DFT results

r²SCAN run on Mn6Fe3CoGe6 (P312) (remark: doubtful: it includes the strain energy of another functional's geometry) finished: energy of mixing from Mn3Fe2Ge3 and Mn3Co2Ge3 in the P63/mcm structure = 5.360 meV/atom